First-principles data

We ran r²SCAN+rVV10 on the calcium palladium hydride Ca2PdH5 in I4mm and found that its volume is 11.0 Å³/atom.
We ran r²SCAN+rVV10 on Br2CaINa in Cmcm and found that its energy above competing phases is 33 meV/atom.
We ran DFT (r2SCAN) on the tantalum nitride Ta2N3 in C2/m and found that its density is 11.18 g/cm³, its cohesive energy is 7.19 eV/atom and its states at Fermi level is 0.243 per eV per atom.
We ran DFT (r2SCAN) on the neodymium nickel arsenide NdNi4As3 in P4/mmm and found that its formation energy is -0.60 eV/atom.
We ran at 0 K, r²SCAN on Ba3Nb6Si4O26 in P31m and found that its largest clamped Pockels coefficient r is 29.36 pm/V, its clamped n³r in the best direction is 247.6 pm/V and its largest clamped n³r over the permittivity along the field is 13.65 pm/V.
We ran DFT (r2SCAN) on the barium gold germanide BaAuGe in P-6m2 and found that its magnetic moment is 0.00 μB/atom.
When intermetallic BaPt3Al2 in P6/mmm is calculated with DFT (PBEsol), the resistivity at 300 K of a square wire 8 nm wide is 11.2 μΩ cm.
When SrIn3 in I4/mcm is calculated with r²SCAN+rVV10, the width of the hyperbolic range of photon energy is 0.00 eV, the chroma C* is 1, the lightness L* is 91, the redness a* is 0.00, the yellowness b* is 1 and the least plasma energy over polarisations is 5.08 eV.
We ran DFT (r2SCAN) on intermetallic Li2BaPt in Pmmn and found that its width of the hyperbolic range of photon energy is 0.00 eV, its chroma C* is 21, its lightness L* is 77, its redness a* is 8, its yellowness b* is 20 and its least plasma energy over polarisations is 2.06 eV.
When KSbTe2 in R-3m is calculated with r²SCAN+rVV10, the magnetic moment is 0.00 μB/atom.
We ran r²SCAN+rVV10 on Ge2H3LiO6 in Cm and found that its theoretical band gap is 4.91 eV.
We ran hybrid DFT (HSE06) on GeMgO6Te in P312 and found that its magnetic moment is 0.00 μB/atom.
We ran r²SCAN with the coupling to phonons on the scandium zirconium sulfide ScZrS2 in P63/mmc and found that its Sommerfeld coefficient γ in r2SCAN is 6.45 mJ/(mol K²).
When Cl7Ge2Li3 in P1 is calculated with PBEsol, of the electrons alone, at long wavelengths, the refractive index is 2.018 and the birefringence is 0.138.
When the cesium potassium gold antimonide CsK2Au3Sb2 in R-3m is calculated with r²SCAN+rVV10, the static dielectric constant is 13.2.
When CaLa2S4 in I-42d is calculated with DFT (r2SCAN), the electron effective mass is 0.83 m_e.
We ran DFT (r2SCAN) on double perovskite GeLa2MgO6 (remark: without LO-TO splitting) and found that its highest zone-center phonon is 725 cm-1.
When the platinum hydride Pt2H in Cmm2 is calculated with r²SCAN with spin-orbit coupling, the mean spin splitting at the Fermi level in r2SCAN is 85 meV.
When InO16Sb4Y3 in P2 is calculated with DFT (r2SCAN), the magnetic moment is 0.00 μB/atom.
We ran r²SCAN+rVV10 on CaNbO2N (calcium niobium oxynitride) in Cc and found that its theoretical least direct gap is 2.37 eV.
We ran the static χ⁽²⁾, static, by perturbation theory on Cl6TeTl2 in Fm-3m and found that its largest static d for like polarisations is 0.00 pm/V and its powder-averaged static d is 0.00 pm/V.
We ran DFT (r2SCAN) on LiNaSb2Te4 in R-3m and found that its static dielectric constant is 167.2.
We ran r²SCAN+rVV10 on P2S6SnSr in P21 and found that its change of the mean refractive index with pressure is 62.83 10⁻³ per GPa, its largest stress-optic coefficient is 18.53 per TPa, its largest acousto-optic figure of merit for longitudinal sound is 150.35 10⁻¹⁵ s³/kg and its largest Brillouin figure n⁷p²/ρv is 3167 10⁻⁹ m² s/kg.
We ran DFT (r2SCAN) on the rubidium zinc aluminum phosphide RbZnAlP2 in I-4m2 and found that its volume is 22.9 Å³/atom.